{"compound": "alpha-cristobalite SiO2 (101) surface carrying 4.9 × 10¹⁴ single silanols/cm²", "system": "band of the Si-O stretch of OH bonded to Si (mixed with the bend of OH bonded to Si; motion of the slab's own bonds; the lower in wavenumber of 2 such; 2 modes per cell) at the reacting site after the step O-H* + HfCp2Me2 → O-Hf(C5H5)2Me* + CH4, supercell cross-section 1.6 nm²", "method": "rev-vdW-DF2", "remark": "the product may have lower forms", "mean bond distance of the stretching bonds [Å]": 1.637}